DFT results

HSE06 on r²SCAN geometries run on InGaZnO₄ (amorphous, quench rate = 3 K/ps), O atom (bonded to 4 In; to 4 In and 1 Zn without the defect; 3.54 Å from the defect) at interstitial H (charge -1; as a hydroxyl; nearest metals Ga at 2.3 Å, Ga at 2.5 Å, In at 2.7 Å, In at 2.9 Å and Ga at 2.9 Å) (remark: such values missed their lab check; a learned potential made the glass; it may ionize in a larger cell; metals trap two of the electrons, and in HSE06 such forms are almost never as stable as charge +1; includes a lasting rearrangement of the glass) finished: electric quadrupole coupling constant C_Q of the O-17 nucleus = -1.34 MHz